Simulation summary

Task: estimate the r2SCAN+DMFT at 600 K, paramagnetic result for MnAl$_{8}$B$_{18}$ (space group #166) (double counting: following, bands: r2scan, kelvin: 600).
Answer: DMFT gap in the paramagnetic phase 0.0 eV, max. long-lived local moment m$_{z}$ (DMFT, PM phase) 1.66 Bohr magnetons and largest DMFT instantaneous on-site magnetic moment (z component) 2.34 Bohr magnetons

In the lab, Mn3B4 (Immm) shows a band gap of 0 eV (metallic, no gap).
Task: estimate the r2SCAN+DMFT at 600 K with a fixed double counting, paramagnetic result for Mn$_{3}$B$_{4}$ (space group #71) (double counting: fixed, bands: r2scan, kelvin: 600).
Answer: DMFT gap in the paramagnetic phase 0.0 eV, long-time local moment from DMFT 1.34 Bohr magnetons and DMFT instantaneous local magnetic moment 2.27 Bohr magnetons

Task: estimate the r2SCAN+DMFT at 600 K with a fixed double counting, paramagnetic result for L12 CoNi$_{3}$ (space group #221) (double counting: fixed, bands: r2scan, kelvin: 600).
Answer: DMFT gap in the paramagnetic phase 0.0 eV and max. long-lived local moment m$_{z}$ (DMFT, PM phase) 0.97 Bohr magnetons

Task: estimate the r2SCAN+DMFT at 600 K with a fixed double counting, paramagnetic result for HfCoPd$_{2}$ (space group #123) (double counting: fixed, bands: r2scan, kelvin: 600).
Answer: DMFT gap in the paramagnetic phase 0.0 eV and max. long-lived local moment m$_{z}$ (DMFT, PM phase) 0.44 Bohr magnetons